Computed values

| crystal | space group | system | measured | method | remark | result |
|---|---|---|---|---|---|---|
| AgAlPt2F12 | P-1 | - | - | DFT-HSE06 | - | calculated band gap E$_{g}$ 2.84 eV |
| BaSrZr$_{2}$O$_{6}$ | P4/mmm, #123 | - | - | DFT-PBE | - | crystallographic density D$_{x}$ 5.636 g/cc; mean distance to the closest neighbouring atom 2.266 Å; a-axis lattice constant 4.201 Å; c-axis length 8.402 Å; mean bond length between the Zr site and its 6 nearest neighbours 2.101 Å |
| CaCdO2 | P4/mmm | - | - | DFT-PBEsol | - | a-axis lattice constant 3.345 Å; c-axis length 4.717 Å; crystallographic density D$_{x}$ 5.805 g/cc; mean distance to the closest neighbouring atom 2.359 Å |
| InB3N3As | Pmm2 | - | - | DFT (LDA) | - | atomic volume 18.1 Å³/atom |
| infinite-layer CaFeO$_{2}$ | P4/mmm, #123 | - | - | DFT-PBE | - | N(E) within ~0.2 eV of E$_{F}$ 0.431 states/eV per atom; mean Fermi velocity ⟨v$_{F}$⟩ 3.721 10⁵ m/s; spin polarization near E$_{F}$ -61.06 %; highest spin moment of any atom 2.768 Bohr magnetons |
| VRh$_{2}$Sn | I4/mmm, #139 | biaxially strained by +1% in the (001) plane | - | PET-OMat-S (machine-learned potential) | - | strain-induced change in total energy 2.490 meV/atom; half-trace of the in-plane stress tensor (compression negative) 2.450 GPa |
| Ba$_{2}$BiTaO$_{6}$ | Pmm2, #25 | - | - | r2SCAN+rVV10 | - | E$_{form}$ -2.73 eV/atom |
| HfVO$_{4}$ | I$\bar{4}$m2, #119 | - | - | SevenNet-l3i5 (machine-learned potential) | - | atomic volume 12.8 Å³/atom |
| Dy$_{2}$Ni$_{6}$Tl$_{3}$ | R$\bar{3}$c, #167 | - | - | DFT-PBE | - | E$_{form}$ -0.06 eV/atom |
| RuMn$_{3}$O$_{8}$ | Pm, #6 | - | - | MS2 | not the ground state | calculated band gap E$_{g}$ 0.00 eV |
| RuCuAl$_{2}$ | Cmmm, #65 | biaxially strained by -1.5% in the (100) plane | - | DFT-PBEsol | - | N(E) within ~0.4 eV of E$_{F}$ 0.304 states/eV per atom; strain-induced change in total energy 3.962 meV/atom; half-trace of the in-plane stress tensor (compression negative) -3.293 GPa |
| YLuAl2O6 | P-3m1 | pressurized to 10 GPa | - | PET-OMat-S+D3(BJ) (machine-learned potential) | - | atomic volume 10.9 Å³/atom |
| Ti$_{2}$Te$_{3}$S | - | two-dimensional crystal | - | WC | - | N(E) within ~0.2 eV of E$_{F}$ 0.622 states/eV per atom |
| KAuS | Cmcm, #63 | -2.4% uniaxial strain parallel to [001] | - | DFT-PBEsol | - | hole effective mass (harmonic mean over directions) 0.831 m_e |
| V$_{2}$Al$_{5}$ | P4/mbm, #127 | biaxially strained by +0.5% in the (001) plane | - | DFT-PBEsol | - | lattice strain perpendicular to the (001) planes -0.165 % |
| CuV2S4 | Fd-3m | at 6 GPa | CuV2S4 (spinel, Fd-3m) at ambient pressure: a = 9.824 Å, density 4.12 g/cm³ (X-ray density) | DFT-PBEsol | - | a-axis lattice constant 9.496 Å; crystallographic density D$_{x}$ 4.556 g/cc; mean distance to the closest neighbouring atom 2.188 Å; shortest center-to-vertex distance in the V coordination polyhedron 2.332 Å; longest V–neighbour distance in the first coordination sphere 2.332 Å; (V − V$_{0}$)/V$_{0}$ -7.254 % |